| Crystal | Symmetry | Case | Theory | Remark | Result |
|---|---|---|---|---|---|
| Ti-Ta-In compound TiTaIn2 | P4/mmm | (110)-oriented surface, 6.2-Å-thick slab | r2SCAN-L | - | electronic density of states near the Fermi level (within about 0.2 eV) 1.001 states/eV per atom |
| Mn-Fe-Co-Pt compound MnFe2CoPt2 | P4mm | - | r2SCAN meta-GGA | - | electronic density of states near the Fermi level (within about 0.2 eV) 0.458 states/eV per atom; spin polarization ratio near the Fermi energy -6.74 %; maximum local spin moment 3.186 μB |
| Au-Cu compound AuCu5 | P-62m | (10-10)-oriented surface, 3.9-Å-thick slab | DFT (PBEsol) | doubtful | electronic density of states near the Fermi level (within about 0.2 eV) 0.334 states/eV per atom |
| platinum niobium selenide PtNb2Se6 | C2/m | - | HSE06+D3(BJ) | - | electronic density of states near the Fermi level (within about 0.2 eV) 0.138 states/eV per atom |